According to r²SCAN, YCoNi₄ (#65) has an E_form of -0.2 eV atom⁻¹.
At the HSE06 level, Zn₂Zr₃O₈ (#212) shows an E_form of -2.9 eV atom⁻¹.
According to HSE06, BeCdSn₂P₄ (#121) has an E_form of -0.2 eV atom⁻¹.
At the r²SCAN level, Ti₁₆Ni₈P₁₂O (#38) (ISPIN = 1) shows an E_form of -1.2 eV atom⁻¹.
At the r²SCAN+rVV10 level, Cd3BeTe4 (P-43m) shows an E_form of -0.5 eV atom⁻¹.
According to HSE06, In₃O₃N (#166) has an E_form of -1.1 eV atom⁻¹.
According to r²SCAN+rVV10, Sr₃P₂ (strontium phosphide) (#122) has an E_form of -1.3 eV atom⁻¹. In the lab, Sr3P2 (phase not stated) shows a formation enthalpy of -152 kcal/mol (298 K).
According to r²SCAN+rVV10, Bi₃SbS₆ (#2) (ISPIN = 1) has an E_form of -0.4 eV atom⁻¹.
At the r²SCANh level, Ag8Rh7SbS16 (Cm) shows an E_form of -0.5 eV atom⁻¹.
According to r²SCANh, Ba₁₂Sr₄HfTi₁₅O₄₈ (#160) has an E_form of -3.5 eV atom⁻¹.
At the r²SCAN level, ZnGaPS (#31) shows an E_form of -0.7 eV atom⁻¹.
At the HSE06 level, Y₂(SeO₄)₃ (yttrium selenate) (#60) shows an E_form of -1.7 eV atom⁻¹.